1. Ti₂Zr₃HfN₆ [#8], (001)-plane biaxial strain: +0.5%: PBEsol density of electronic states g(E) within roughly 0.4 eV on either side of the Fermi level 0.378 states/eV per atom, total energy per atom referenced to zero strain 0.951 meV atom⁻¹, mean in-plane stress (negative in compression) 2.695 GPa
2. ZnTe [#216]: PBE (remark: doubtful) static dielectric constant ε_0 12.1 [experiment: static permittivity 10.4 (cubic, 300 K)]